Simulation summary

harmonic transition-state theory on rev-vdW-DF2 predicts that the dissociation of BH<sub>2</sub>N(C(CH<sub>3</sub>)(NCH<sub>3</sub>))(CH<sub>3</sub>)* into Me-amd* and BH<sub>2</sub>* on Ru(10-11) (Me-amd: N,N'-dimethylacetamidinate) (remark: this method missed its lab check on barriers) has a log10 of the forward rate constant in s⁻¹ at 200 °C of 2.2, a log10 of the forward rate constant in s⁻¹ at 300 °C of 4.2, a log10 of the forward rate constant in s⁻¹ at 400 °C of 5.6, a log10 of the reverse rate constant in s⁻¹ at 300 °C, per site at unit coverages of 2.8 and a log10 of the reactive uptake coefficient per gas-surface collision at T = 300 °C of 0.0.